Calculations on a surface Mo atom (bonded to 10 Mo, and to 2 C and Ni of the adsorbate; 0.2 Å above the adsorbate-free surface's top heavy atom; one of 3 alike) beside intact adsorbed NiCp2 on bare Mo(110) (coverage 0.89 per nm²) with r²SCAN ΔSCF on r²SCAN+rVV10 geometries (remark: its lab check passed, but had no case like this; partly dissociated, with a bond stretched by over 18%; at best metastable, as a reacted form is lower) yield an E_B(Mo 3d5/2) (E_F = 0, calibrated to one experimental line) of 227.84 eV, a Mo 3d5/2 CLS relative to the substrate component of -0.06 eV, an initial-state part of BE(Mo 3d5/2) − BE(substrate Mo 3d5/2) of 0.08 eV and a final-state relaxation term in BE(Mo 3d5/2) − BE(substrate Mo 3d5/2) of -0.14 eV.